Simulation summary

With DFT-PBEsol, we obtain for Mg4Hf4Cu3AgAu4 (P-43m) a density of states within about 0.4 eV of the Fermi level of 0.459 states/eV per atom. Calculations on ferric selenide (Fe2Se3) (R-3) with MACE-MPA-0 (machine-learned potential) yield a volume of 17 Å³/atom. With rev-vdW-DF2, we obtain for SiCl3 (R-3) (biaxially strained by -2.4% in the (0001) plane, cell otherwise fixed) an energy relative to the unstrained cell of 3.520 meV/atom and a mean in-plane stress, positive in tension of -0.713 GPa. Calculations on ZrIrPb (P-62m) with PET-MAD-S 1.6 (machine-learned potential) yield an elastic constant C44 of 66.89 GPa, a Poisson's ratio (Hill average) of 0.420, a longitudinal speed of sound in a polycrystal of 3.672 km/s, a transverse speed of sound in a polycrystal of 1.361 km/s and an elastic Debye temperature of 169.1 K.